Simulation summary

surface reaction CH₃CH(C)NCHCNC(CH₂)CH₂* + O* ⟶ CH₃CH(C)NCHCNC(CH)CH₂* + OH* on the Ni(111) slab by RPBE//rev-vdW-DF2 → barrier height from the separately adsorbed reactants 1.82 eV
OH-terminated a-InGaZnO₄ with 1.7 HF/nm² adsorbed (rearranged structure), removal of one surface atom as ZnF2(g), periodic surface cell, 1.16 nm² in area by r²SCAN+rVV10 (remark: not checked against measurements; a rebuilt layer, which a real surface needn't reach; an upper bound; one patch of a glass that a learned potential made) → lowest removal energy found among the sites, with any ligands supplied by the surface 4.20 eV
pristine Mo(110), (diisopropylamino)silane adsorbed on a full inhibitor layer of butanethiol (bound by BuSH → C4H9S* + ½ H2; 5.9 per nm²), 1.54 nm² of surface per supercell by r²SCAN+rVV10 (remark: not checked against measurements) → energy of molecular adsorption, with negative values meaning bound -0.42 eV
Ti-doped monoclinic HfO₂ (P21/c) with 12.5% of cation sites substituted, polar-phase (001) in-plane lattice, ε_∥ = -2%, this phase in its lowest-energy epitaxial orientation, single quasirandom Hf₂₈Ti₄O₆₄ supercell by DFT-PBEsol (remark: not checked against measurements) → shortest pseudocubic lattice parameter 4.878 Å, length of the middle pseudocubic axis 5.104 Å, maximum pseudocubic lattice parameter 5.312 Å
the reaction Ir(C2H5)Cl2* + H* → IrCl2* + C2H6* on Ir(111) by r²SCAN+rVV10//rev-vdW-DF2 (remark: the same calculation in rev-vdW-DF2 missed its lab check) → barrier height from the separately adsorbed reactants 0.74 eV
gaseous GaH2(NiPr2), name: (diisopropylamido)dihydridogallium by r²SCAN-D4//ωB97X-D3(BJ) (remark: not checked against measurements) → adiabatic ionization potential 7.20 eV
amorphous multicomponent oxide with In, Ga and Zn cations in a mole ratio of 2:1:2, In atom (bonded to 6 O at 2.17 to 2.38 Å), sample 1, generated by quenching, no defect introduced by HSE06 on r²SCAN geometries (remark: such values missed their lab check, which had only other elements; a learned potential made the glass) → nuclear quadrupole interaction constant C_Q(¹¹⁵In) 189 MHz
HfO2/SiO2 on Si(001) (model 2), O atom (bonded to 3 Hf at 2.00 to 2.13 Å; 4.0 Å into the amorphous HfO2 from the SiO2/HfO2 interface nearest the channel's upper face) in a stack by PBEsol ΔSCF on HSE06 geometries (remark: atoms' shifts narrowly missed their lab check; one small model of the interface; a final state kept from drawing electrons into an empty level; includes this model's interface dipole) → O 1s binding energy shift with respect to the average peak position within the amorphous SiO₂ on the upper surface of the channel -1.38 eV, O 1s core-level shift in the initial-state approximation, relative to the average for atoms inside the amorphous SiO₂ covering the top face of the channel -0.20 eV, total minus initial-state O 1s core-level shift, both relative to the mean line inside the amorphous SiO₂ on the channel's upper face -1.18 eV
NH₂/OH/NH-terminated amorphous Si₂N₂O (1.7, 3.4 and 3.4 groups/nm², respectively), band of the N-H stretch of hydrogen-bonded NH bonded to two Si (the lower in wavenumber of 2 such; one mode per cell), computational cell 1.2 nm² in area by DFT-PBEsol (remark: one small patch, and a learned potential made the glass) → mean length of the bonds involved in the stretch 1.034 Å
H_i defect in amorphous Ga-Zn oxide, cation ratio Ga:Zn = 1:5, realization no. 2 of the 150-atom cell by r²SCAN + transition-state theory (remark: a learned potential made the glass; the activation energy is too high, to judge by measurements) → log₁₀ D_eff (cm² s⁻¹) at 100 °C, accounting for trapping in charge state -1, with the Fermi level at the conduction-band minimum -17.3, log₁₀ D_eff (cm² s⁻¹) at 200 °C, accounting for trapping in charge state -1, with the Fermi level at the conduction-band minimum -13.9, log₁₀ D_eff (cm² s⁻¹) at 300 °C, accounting for trapping in charge state -1, with the Fermi level at the conduction-band minimum -11.8, log₁₀ D_eff (cm² s⁻¹) at 400 °C, accounting for trapping in charge state -1, with the Fermi level at the conduction-band minimum -10.3
clean m-HfO₂(1̄11), C atom (in C4F5; bonded to 2 C) of reacted hexafluorobutadiene (split into C4F5 (on Hf and O) and F (on Hf)), at a coverage of 0.76/nm² by PBEsol ΔSCF on r²SCAN+rVV10 geometries (remark: its lab check passed, but had no case like this; other products may be lower) → C 1s XPS peak position on a binding-energy scale zeroed at the adsorbate-free surface's vacuum level and calibrated with one measured line 290.47 eV
bare Ru(0001), (cyclopentadienyl)tris(dimethylamido)hafnium adsorbed on a full inhibitor layer of 1-hexyne (bound by BuCCH → C6H9* + ½ H2; 6.3 per nm²), less one molecule per cell,, 1.57 nm² cell, gas at 10 Pa by transition-state theory on r²SCAN+rVV10 (remark: not checked against measurements; with estimated vibrations) → base-10 logarithm of the equilibrium fractional coverage of the intact adsorbate at 250 °C, without reactions -10.4
alpha-quartz SiO₂(0001) bearing 9.7 geminal silanol groups per square nanometer, F atom (bonded to Si of the surface) of reacted F2 (split into FHO (with OH from the slab, with no bond to the surface) and F (on Si)), at a coverage of 0.70/nm² by HSE06 ΔSCF on r²SCAN+rVV10 geometries (remark: its lab check passed, but had no case like this; other products may be lower) → F 1s XPS peak position on a binding-energy scale zeroed at the adsorbate-free surface's vacuum level and calibrated with one measured line 692.57 eV
H-doped Ir(111)/bilayer graphene coincidence interface, one solute per 0.83 nm² of interface, 13:16 surface-cell match, rotation angle 13.9°, graphene under -0.5% and -0.5% in-plane strain by r²SCAN+rVV10 (remark: not checked against measurements; an idealized interface, with no sites tried inside the graphene) → minimum segregation energy over all sites, relative to an interstitial site in bulk Ir (negative if bound) -1.47 eV
gas-phase reaction Al(CH3CH(CH2)CH3)2(EtCp) → AlH(CH3CH(CH2)CH3)(EtCp) + CH3C(CH2)CH3 by rev-vdW-DF2//PBE0-D3(BJ) (remark: the same calculation in ωB97M-V missed its lab check) → reaction enthalpy at 298 K 89.9 kJ/mol
amorphous multicomponent oxide with In, Ga and Zn cations in a mole ratio of 3:2:1, O atom (bonded to 2 Ga and 1 Zn; 3.37 Å from the defect) at an O vacancy holding one H (charge +1; as H on metal; the missing O was bonded to 2 In and 2 Ga; nearest metals In at 2.0 Å, Ga at 2.3 Å, In at 2.3 Å, Ga at 2.4 Å and In at 2.9 Å) by LAK on r²SCAN geometries (remark: such values missed their lab check; a learned potential made the glass; the sign means little, as η is near 1) → ¹⁷O quadrupole coupling C_Q (eQV_zz/h) 3.81 MHz